Calculated properties

When the point defect Ge<sub>Ga</sub> (site 2 of 8) in Ga<sub>8</sub>P<sub>5</sub>As<sub>3</sub> (space group No. 156) (1 in 24) is calculated with HSE06, the calculated largest eigenvalue gap in the neighborhood of the Fermi level is 0.976 eV and the calculated energy gap between occupied and unoccupied states is 0.000 eV.